Task: estimate the HSE06 hybrid DFT result for Ni3C (R-3c) (r2SCAN structure).
Answer: ballistic conductance per unit area across the (0001) plane 0.703 ×10¹⁵ S/m², ballistic conductance per unit area across the (101̄0) plane 0.530 ×10¹⁵ S/m², ballistic conductance per unit area across the (112̄0) plane 0.527 ×10¹⁵ S/m² and ballistic conductance per unit area across the (101̄1) plane 0.550 ×10¹⁵ S/m²

Q: What does LAK give for C15 Al2Sc (Fd-3m) (r2SCAN structure)?
A: The ballistic conductance per unit area across the (001) plane is 0.528 ×10¹⁵ S/m², the ballistic conductance per unit area across the (110) plane is 0.544 ×10¹⁵ S/m² and the ballistic conductance per unit area across the (111) plane is 0.545 ×10¹⁵ S/m².

Q: What does HSE06 hybrid DFT give for TaRuP (Pnma) (r2SCAN structure, axes b < a < c)?
A: The ballistic conductance per unit area across the (111) plane is 0.183 ×10¹⁵ S/m².

Q: What does r2SCAN meta-GGA give for h-Al₂Ti (cell chosen so that a < b) (remark: not checked against measurements)?
A: The ballistic conductance per unit area across the (001) plane is 0.328 ×10¹⁵ S/m², the ballistic conductance per unit area across the (100) plane is 0.474 ×10¹⁵ S/m², the ballistic conductance per unit area across the (010) plane is 0.402 ×10¹⁵ S/m², the ballistic conductance per unit area across the (110) plane is 0.460 ×10¹⁵ S/m², the ballistic conductance per unit area across the (101) plane is 0.423 ×10¹⁵ S/m² and the ballistic conductance per unit area across the (011) plane is 0.336 ×10¹⁵ S/m².